Q: What does rev-vdW-DF2 give for solid Zn(tmeda)(OAc)2 (crystal of discrete molecules packed in C2/c, 2 f.u. in the primitive cell)?
A: The mean Zn-O bond length is 1.978 Å, the mean Zn-N bond length is 2.122 Å, the shortest intermolecular O-H contact is 2.31 Å, the shortest intermolecular H-H contact is 2.23 Å and the shortest intermolecular C-H contact is 2.85 Å.

Task: estimate the rev-vdW-DF2 result for solid Zn4(dmae)4(Et)4 (molecular crystal, sp. gr. P21/c, Z_prim = 4, one ordered configuration of the disordered crystal).
Answer: mean Zn-O bond length 2.001 Å, mean Zn-C bond length 1.983 Å, mean Zn-N bond length 2.247 Å, shortest intermolecular H-H contact 2.20 Å, shortest intermolecular C-H contact 2.88 Å and shortest intermolecular C-C contact 3.53 Å

Task: estimate the rev-vdW-DF2 result for solid Zn(C11H22N2OPS)2 (C11H22N2OPS has SMILES CC(C)P([S-])(=NC(=O)N1CCCC1)C(C)C) (molecular crystal, space group P-1, 2 formula units per primitive cell).
Answer: mean Zn-O bond length 1.984 Å, mean Zn-S bond length 2.315 Å, shortest intermolecular S-H contact 2.73 Å, shortest intermolecular C-H contact 2.65 Å and shortest intermolecular N-H contact 2.59 Å

Task: estimate the rev-vdW-DF2 result for solid Zn(C9H16NO2)2 (C9H16NO2 has SMILES CCOC([O-])=CC(C)=NC(C)C) (crystal of discrete molecules packed in P21/c, 4 f.u. in the primitive cell).
Answer: mean Zn-O bond length 1.998 Å, mean Zn-N bond length 1.960 Å, shortest intermolecular O-H contact 2.33 Å, shortest intermolecular C-H contact 2.60 Å, shortest intermolecular H-H contact 2.22 Å and shortest intermolecular Zn-C contact 3.82 Å

Task: estimate the rev-vdW-DF2 result for solid Zn(bipy)(acac)2 (molecular crystal, space group P212121, 4 formula units per primitive cell).
Answer: mean Zn-O bond length 2.088 Å, mean Zn-N bond length 2.193 Å, shortest intermolecular O-H contact 2.22 Å, shortest intermolecular C-H contact 2.71 Å and shortest intermolecular O-C contact 3.09 Å